Calculated properties

According to DFT-PBEsol, Nb2WTa5 in Imm2 has an electronic density of states near the Fermi level (within about 0.2 eV) of 1.186 states/eV per atom.
At the LDA (VWN) level, TaV2Ge2 in P4/mbm (+1% uniaxial strain along [100]) shows an electronic density of states near the Fermi level (within about 0.2 eV) of 0.780 states/eV per atom.